formula & symmetry & case & theory & remark & result & measured \\
\hline
bare Mo(110) & - & C atom (bonded to 2 H and 2 C; one of 2 alike) of intact adsorbed tricarbonyl(1,3-cyclohexadiene)ruthenium, coverage 0.89 per nm² & r²SCAN on r²SCAN+rVV10 geometries & a charge-transfer final state, so the main line may lie higher & C Bader charge (core-hole state, incl. hole charge) -1.06 e; adsorbate's uptake of Bader electrons in response to core ionisation (overstates the charge transfer) 0.72 & - \\
benzaldehyde adsorbed on bare β-Mo2N(001) & - & coverage 0.69 per nm², intact & vdW-DF2 & the surface is metastable, as it has a lower form & shortest adsorbate–surface C–Mo distance 2.29 Å & - \\
Ga-doped layered hexagonal Al₀.₇₅Sc₀.₂₅N (8.33% of cation sites, layers held flat) & - & clamped to the wurtzite phase's (0001) plane at +3% biaxial strain, one quasi-random Al32Sc12Ga4N48 cell & r²SCAN+rVV10 & - & effective coordination number of aluminum 4.1; average bond length of Al 1.923 Å; effective coordination number of gallium 3.9; average bond length of Ga 1.946 Å; effective coordination number of scandium 4.7; average bond length of Sc 2.081 Å & - \\
amorphous SiO₂ with 4.1 OH per 100 Å² of surface & - & reaction [C4H9O3P]H* + Hf(NEtMe)4 → [C4H9O3P]Hf(NEtMe)3* + HNEtMe (Hf(NEtMe)4 = tetrakis(ethylmethylamido)hafnium) at a full inhibitor layer of butylphosphonic acid (bound by BuPO3H2 + OH* → PC4H10O3* + H2O; 3.4 per nm²), 1.45 nm² cell, gas at 10 Pa & transition-state theory on rev-vdW-DF2//r²SCAN+rVV10 & not checked against measurements; a chelated product may be lower; from a constrained structure, not a true saddle; one patch of a glass that a learned potential made; the slab has a lower form; the top may be a constrained point on the way into the layer; with estimated vibrations & log10 of the rate constant of the reverse reaction in s⁻¹ at 250 °C -2.0 & - \\
bare (100) face of TiN & - & reaction Ru(chd)(CO)3 → C9H7O3Ru* + H* (by C-H scission, on the surface's metal atoms; Ru(chd)(CO)3 = tricarbonyl(1,3-cyclohexadiene)ruthenium) at a full inhibitor layer of acetic acid (bound by AcOH → C2H3O2* + ½ H2; 5.6 per nm²), 1.78 nm² cell, gas at 10 Pa & transition-state theory on r²SCAN+rVV10 & not checked against measurements; from a constrained structure, not a true saddle; its electronic state is in doubt; with estimated vibrations & log₁₀ of the Arrhenius prefactor for the surface reaction starting from the adsorbed state, in s⁻¹, at 250 °C 12.3; decadic logarithm of the rate coefficient in s⁻¹ for reaction out of the adsorbed state at 250 °C -23.7 & - \\
ordered Hf₀.₅Zr₀.₅O₂ & #7 & O vacancy paired with C on the O site (V_O–C_O), polar orthorhombic phase, Hf and Zr in alternate (001) planes, charge 0, on the O site with 2 Zr at 2.03 to 2.16 Å and 1 Hf at 2.13 Å and the O site with 2 Zr at 2.04 to 2.16 Å and 1 Hf at 2.13 Å, atom: C with 2 Zr at 2.11 to 2.18 Å, 2 Hf at 2.20 to 2.32 Å and 2 O at 2.63 to 2.67 Å, part of the defect & r2SCAN meta-GGA & - & net Bader charge on C in the ground state -1.93 e & - \\
tetragonal (P42/nmc) Hf₀.₅Zr₀.₅O₂ doped with Mg on 3.12% of the cation sites, with compensating vacancies on 1.56% and uncompensated vacancies on 3.12% of the O sites & - & stress-free, one quasi-random Zr16Hf15MgO61 cell & r²SCAN+rVV10 & the tetragonal cell is distorted, and is tetragonal only on average & effective coordination number of magnesium 5.2; average bond length of Mg 2.118 Å; effective coordination number of hafnium 6.5; average bond length of Hf 2.129 Å; effective coordination number of zirconium 6.4; average bond length of Zr 2.150 Å & - \\
nonpolar o-phase (Pbcn) HfO₂ (011) film with 8 layers of metal ions and vacuum on both sides & - & indexed on a 4.9 × 5.7 × 5.2 Å cell, bare & r²SCAN+rVV10 & not checked against measurements & ⟨d_bond⟩ in cation layer 1 from the surface (both faces averaged) 2.010 Å; ⟨d_bond⟩ in cation layer 2 from the surface (both faces averaged) 2.058 Å; ⟨d_bond⟩ in cation layer 3 from the surface (both faces averaged) 2.088 Å; ⟨d_bond⟩ in cation layer 4 from the surface (both faces averaged) 2.076 Å & - \\
C & #227 & H in an interstitial position paired with a C vacancy (Hᵢ–V_C), charge 0, spin 3/2, about C3v symmetry, nucleus: C with 3 C at 1.49 Å, with the most spin, mean of 3 alike & HSE06 hybrid DFT & a state with opposed spins is lower; not HSE06's ground state & smallest-magnitude principal value of the ¹³C hyperfine tensor 39.4 MHz; ¹³C hyperfine principal value A_2 (intermediate in magnitude) 39.5 MHz; largest-magnitude principal value of the ¹³C hyperfine tensor 114 MHz; core-polarization correction to the ¹³C Fermi-contact hyperfine coupling -28.4 MHz & - \\
fully passivated Si(100)-2×1 with one NH₂ on each dimer atom along one side of the row and one H on each along the other & - & band of the antisymmetric N-H stretch of NH2 bonded to Si (4 modes per cell), 1.2 nm² cell & rev-vdW-DF2 & not checked against measurements & integrated IR absorption intensity per cell, polarised along the surface normal 2.1 km/mol & - \\
wurtzite AlN & - & Zr on the Al site (Zr_Al) & HSE06 hybrid DFT & less sure for a partly filled d or f shell; the host's gap may be too narrow; this method missed its lab check & (+1/0) defect level above the top of the valence band 4.57 eV; (+1/0) defect level below the bottom of the conduction band 1.02 eV; (0/−1) defect level above the top of the valence band 5.21 eV; (0/−1) defect level below the bottom of the conduction band 0.39 eV & - \\
wurtzite-structure GaN with 8.33% of its cation sites occupied by In & - & stress-free, one quasi-random Ga44In4N48 cell, uniform polarization reversal through the layered hexagonal structure & r²SCAN+rVV10 & this method missed its lab check; real films switch at far lower fields & intrinsic switching field from the maximum slope of the energy path, forward 39.1 MV/cm; theoretical intrinsic coercivity from the steepest slope of the polarization-reversal path, backward 39.3 MV/cm & - \\
a-InGaZnO₄ (low density, 5.53 g/cc) & - & Zn atom (bonded to 4 O at 1.86 to 2.06 Å), defect-free, quenched sample 6 & r2SCAN meta-GGA & such values missed their lab check; a learned potential made the glass & ⁶⁷Zn C_Q -23.7 MHz; electric field gradient asymmetry parameter 0.59 & - \\
antiparallel bilayer of SnSe2 on HfSe2 with its upper layer shifted 1/6 of the cell's long diagonal from AbC CbA stacking & - & sites lettered from the bottom, anions in capitals, strained to a common lattice, AbC AcB is at 1/3 & r²SCAN+rVV10 & not checked against measurements & E_tot − E_tot(AbC AcB stacking) 47.75 meV per unit cell; vertical separation between the closest atomic planes of neighboring layers 3.517 Å; dipole potential step (upper vacuum relative to lower vacuum) 42.0 mV & - \\
amorphous In-Ga oxide (In:Ga = 1:1) & - & Ga atom (bonded to 4 O; to 5 O without the defect; 2.51 Å from the defect) at an O vacancy (charge +2; the missing O was bonded to 2 In and 1 Ga; nearest metals Ga at 2.5 Å, In at 2.5 Å, In at 2.6 Å, Ga at 2.7 Å and In at 3.4 Å) & HSE06 on r²SCAN geometries & such values missed their lab check; a learned potential made the glass & quadrupole interaction constant C_Q of the ⁷¹Ga nucleus 17.0 MHz & - \\
isolated C⁰–Sc⁰ atom pair & - & lowest electronic state found & scalar-relativistic r²SCAN & - & HOMO eigenvalue at an interatomic distance of 0.35 Å -4.31 eV; HOMO eigenvalue at an interatomic distance of 0.4 Å -3.44 eV; HOMO eigenvalue at an interatomic distance of 0.45 Å -2.15 eV; HOMO eigenvalue at an interatomic distance of 0.5 Å -1.22 eV; HOMO eigenvalue at an interatomic distance of 0.6 Å -2.48 eV; HOMO eigenvalue at an interatomic distance of 0.7 Å -2.54 eV & - \\
the reaction Ru(tmm)(CO)3* + O* → Ru(tmm)(CO)2* + CO2* on Ru(0001) & - & tmm: trimethylenemethane & harmonic transition-state theory on RPBE//rev-vdW-DF2 & only an estimate, as no saddle converged & log10 of the forward rate coefficient in s⁻¹ per surface site at 200 °C, for unit coverages of the reactants -3.9; log10 of the forward rate coefficient in s⁻¹ per surface site at 300 °C, for unit coverages of the reactants -1.0; log10 of the forward rate coefficient in s⁻¹ per surface site at 400 °C, for unit coverages of the reactants 1.0; log10 of the reverse rate coefficient in s⁻¹ per surface site at 300 °C, for unit coverages of the reacting species 3.9 & - \\
N DB with two Si back bonds and one Ga back bond near the Si₃N₄/Al₀.₂₅Ga₀.₇₅N interfaces on the polar faces & - & 1.1 Å into the amorphous Si3N4 from interface 1, the metal face, (0001), of Al0.25Ga0.75N against Si3N4, total charge 0, reaction: N-H + H′2 → N-H′ + HH′ & HISS & one path at one site in one model; an end point may not be fully relaxed; not checked against measurements & final-state energy minus the summed energies of the separate neutral passivated site and gas-phase H₂ molecule 1.76 eV & - \\
Ga-substituted m-phase Hf₀.₅Zr₀.₅O₂ (P21/c) with a Ga cation fraction of 12.5% and a compensating O-vacancy fraction of 3.12% & - & clamped to the polar phase's (001) plane at -2% biaxial strain, in its own lowest orientation, one quasi-random Hf14Zr14Ga4O62 cell & DFT-LDA & not checked against measurements & minimum pseudocubic lattice parameter 4.875 Å; middle pseudocubic lattice parameter 5.088 Å; largest of the three pseudocubic cell lengths 5.303 Å & - \\
gaseous SbO2(OH) & - & name: hydroxodioxoantimony & ωB97M-V without VV10//ωB97X-D3(BJ) & - & molecular dipole moment 2.24 D & - \\
gas-phase reaction ZnH2 + NH3 → ZnH(NH2) + H2 & - & - & transition-state theory on CCSD(T)//PBE0-D3(BJ) & not checked against measurements; the barrier from the reactants' complex may be much higher & log10(k′/s⁻¹), with k′ the pseudo-first-order rate constant at 100 Pa co-reactant and 200 °C -6.5; log10(k′/s⁻¹), with k′ the pseudo-first-order rate constant at 100 Pa co-reactant and 300 °C -4.5; log10(k′/s⁻¹), with k′ the pseudo-first-order rate constant at 100 Pa co-reactant and 400 °C -3.2 & - \\
AgCd & Pm-3m & - & r2SCAN meta-GGA & the lattice has imaginary phonons at 295 K in one or more functionals & a-axis lattice constant 3.3454 Å & a = 3.33 Å (β', CsCl type, 298 K) \\
amorphous InGaZnO_x (In/Ga/Zn molar ratio 4/2/3) & - & In atom (with a share of the trapped electrons; neighbours O at 2.08, 2.13, 2.23 and 2.52 Å; nearest metal Ga at 2.69 Å; 1.69 Å from the defect) at an O vacancy (charge 0; the missing O was bonded to 1 In, 1 Ga and 1 Zn; nearest metals Ga at 1.5 Å, In at 1.7 Å, Zn at 2.3 Å, In at 3.2 Å and Zn at 3.4 Å) & LAK on r²SCAN geometries & such values missed their lab check, which had only other elements; a learned potential made the glass & C_Q(¹¹⁵In) -362 MHz; electric field gradient asymmetry parameter 0.38 & - \\
the reaction CH2NH2* → CH2* + NH2* on Al-terminated RuAl(100) & - & - & optB88-vdW//rev-vdW-DF2 & the same calculation in rev-vdW-DF2 missed its lab check; a stray imaginary mode, so a lower structure may lie near & activation energy (E_a) relative to the adsorbed reactant state 1.30 eV & - \\